When TiNbMo<sub>6</sub> (space group Amm2) is calculated with r2SCAN meta-GGA, the N(E<sub>F</sub>) is 0.55 per eV per atom. When Sc4AuS2 (space group Cmcm) is calculated with r2SCAN meta-GGA, the (ρλ)_max (worst transport axis) is 57.8 ×10⁻¹⁶ Ω m². We ran r2SCAN+rVV10 on C<sub>16</sub>H<sub>14</sub>IN<sub>3</sub>O<sub>2</sub> (space group P1) and found that its calculated electronic band gap is 3.2 eV. We ran r2SCAN meta-GGA on ordered ScSb<sub>0.75</sub>As<sub>0.25</sub> (space group Cmmm) and found that its N(E<sub>F</sub>) is 0.14 per eV per atom. We ran HSE06 hybrid DFT on Sr<sub>6</sub>ZnNb<sub>2</sub>O<sub>12</sub> (space group C2/m) and found that its calculated SOC-corrected band gap is 3.67 eV. We ran r2SCAN+rVV10 on NaAg<sub>2</sub>SnF<sub>8</sub> (space group P2/m) and found that its energy above hull (E<sub>hull</sub>) is 51 meV/atom, its cohesive energy E<sub>c</sub> is 3.68 eV/atom, its ρ<sub>calc</sub> is 4.82 g/cm^3 and its ΔH<sub>f</sub> (incl. SOC) is -2.177 eV/atom. When NaMgIrH6 (space group P-43m) is calculated with HSE06 hybrid DFT, the calculated minimum direct band gap is 5.04 eV, the calculated SOC-corrected band gap is 4.66 eV and the calculated smallest same-k valence-to-conduction gap with SOC is 4.84 eV. We ran r2SCAN+rVV10 on Rb<sub>2</sub>YBiSe<sub>4</sub> (space group P2/m) and found that its minimum Y–Se interatomic distance is 2.89 Å, its minimum Bi–Se interatomic distance is 2.95 Å and its minimum Rb–Se interatomic distance is 3.38 Å. We ran r2SCAN meta-GGA on Ca<sub>2</sub>Rh<sub>12</sub>Ge<sub>7</sub> (space group P-6) and found that its average Ca Bader charge is 1.42 e, its average Rh Bader charge is -0.41 e and its average Ge Bader charge is 0.30 e. When Sc<sub>4</sub>Ir<sub>3</sub>Al<sub>16</sub> (space group P4/mmm) is calculated with r2SCAN meta-GGA, the density of states at the Fermi level with spin-orbit coupling is 0.21 per eV per atom and the cohesion energy calculated with SO coupling is 4.69 eV/atom. When Ca<sub>2</sub>Pt<sub>2</sub>P (space group C2/c) is calculated with r2SCAN meta-GGA, the free-carrier plasma frequency is 2.61 eV, the rms band velocity at the Fermi level is 3.46 ×10⁵ m/s, the electrical resistivity times electron MFP is 28.2 ×10⁻¹⁶ Ω m², the lowest plasma frequency ω<sub>p</sub> is 1.43 eV, the Drude plasma energy (maximum over directions) is 3.84 eV and the resistivity scaling figure of merit ρλ for the best axis is 14.3 ×10⁻¹⁶ Ω m². We ran r2SCAN meta-GGA on TiPd<sub>2</sub>Al<sub>3</sub> (space group P4/mmm) and found that its bare Drude plasma energy is 4.45 eV, its unscreened plasma energy (minimum over polarisation directions) is 4.27 eV, its lowest plasmon frequency is 17.76 eV, its plasmonic FOM (−Re ε/Im ε) at 633 nm is 0.32, its solar absorptivity of the opaque material is 40 % and its T<sub>vis</sub> of a 10 nm film is 30 %. We ran r2SCAN meta-GGA on CaDyReH<sub>6</sub> (space group F-43m) and found that its minimum Re–H interatomic distance is 1.77 Å, its minimum Ca–H interatomic distance is 2.53 Å and its minimum Dy–H interatomic distance is 2.53 Å. When UGeSe (space group I4/mmm) is calculated with r2SCAN meta-GGA, the mean ε2 over 800–2500 nm (interband only, no Drude term) is 27. When CsCuPuCl6 (space group C2) is calculated with r2SCAN+rVV10, the density of states at the Fermi level with spin-orbit coupling is 0.70 per eV per atom. When C17H13ClCuN4O4 (space group P-1) is calculated with r2SCAN+rVV10, the average Cu Bader charge is 1.13 e, the average C Bader charge is 0.28 e, the average O Bader charge is -0.85 e, the average N Bader charge is -0.91 e, the average H Bader charge is 0.14 e and the average Cl Bader charge is -0.74 e.